DFT results

Formula & Symmetry & System & Method & Remark & Result & expt. \\
\hline
PdPtGeSi & Pm, monoclinic & -4.5% biaxial strain parallel to (100) & PET-MAD-S 1.6 (machine-learned potential) & - & volume 15.0 Å³/atom & - \\
ordered AuCl₀.₅Br₀.₅ & P4/mmm, tetragonal & - & PBEsol & - & energy of formation 0.31 eV/atom & - \\
InGa₂AlO₆ & Cm, monoclinic & P = 3 GPa & PBEsol & - & calculated smallest direct gap 1.826 eV & - \\
Ge5Si11 & Pm & +0.5% biaxial strain in the (001) plane & r²SCAN & - & longest distance from Ge to its first shell of neighbours 2.433 Å; strain normal to the (001) plane -0.193 % & - \\
Zr2N2O & P21/m & - & r²SCAN & - & volume 12.8 Å³/atom & - \\
YMn₂Ge₂C & P4/mmm, tetragonal & - & MACE-MPA-0 (machine-learned potential) & without LO-TO splitting & top optical phonon 490 cm-1 & - \\
K₂Na₂OBr₂ & I4/mmm, tetragonal & - & LDA & doubtful & hole mass (harmonic mean over directions) 1.328 m_e & - \\
Co₂NiIn₃ & P-3m1, trigonal & - & PET-OMat-S (machine-learned potential) & - & bulk modulus 116 GPa & - \\
ordered Sn₀.₅Ge₀.₅S & R-3m, rhombohedral & - & SevenNet-l3i5 (machine-learned potential) & - & bulk modulus 59 GPa & - \\
CdZnW2O8 & P2 & +3% shear strain between [001] and [010] & PBEsol & - & calculated smallest direct gap 2.944 eV & - \\
Li₃AsO₄ & I4/mmm, tetragonal & - & PBEsol & - & energy of formation -1.74 eV/atom & Li3AsO4 (orthorhombic, Pmn21): formation enthalpy -1623.4 kJ/mol (298 K) \\
Ga₃Al₄P₂As₅ & Cm, monoclinic & - & PBEsol & - & volume 22.1 Å³/atom & - \\